DFT results

According to r²SCAN, tetragonal CoIn2 intermetallic [I4/mcm] (remark: doubtful) has a density of states within about 0.2 eV of the Fermi energy of 0.649 states/eV per atom, a Voigt–Reuss–Hill shear modulus of 53.31 GPa, an aggregate Young's modulus Y (VRH) of 136.1 GPa, a C11 of 159.5 GPa, a C12 of 65.32 GPa and a C13 of 60.04 GPa.